wurtzite HgS, In substituting for Hg (In<sub>Hg</sub>), 1 in every 18 substituted by r²SCAN (remark: doubtful: it includes the strain energy of another functional's geometry) -> substitution energy -0.92 eV
LiSc<sub>2</sub>Pt (#225), Y substituting for Sc (Y<sub>Sc</sub>), 1 in every 16 substituted by r²SCAN -> substitution energy 0.29 eV
Pt<sub>3</sub>Zn<sub>3</sub>Al<sub>2</sub> (#6), Sn substituting for Al (Sn<sub>Al</sub>) (12-fold site), 1 in every 8 substituted by GGA-PBEsol -> substitution energy 1.69 eV
Si3Ge2Sn (P3m1), P substituting for Ge (site 4 of 4), 1 in 12 by GGA-PBE (remark: doubtful: it includes the strain energy of another functional's geometry) -> substitution energy 0.54 eV
GeSi<sub>5</sub>N<sub>8</sub> (#82), C substituting for N (C<sub>N</sub>) (next to 1 Ge and 2 Si), 1 in every 16 substituted by LDA (remark: doubtful: it includes the strain energy of another functional's geometry) -> substitution energy 3.75 eV
VCo2Sn (Fm-3m), Pb substituting for Sn, 1 in 8 by GGA-PBE -> substitution energy 1.42 eV
TaWN2 (Pmm2), Hf substituting for Ta, 1 in 8 by GGA-PBEsol (remark: doubtful) -> substitution energy -1.30 eV
W2S3Se (P3m1), V substituting for W (next to 6 S), under +1% of biaxial strain in the (0001) plane, 1 in 8 by PBE+D3(BJ) -> substitution energy -0.23 eV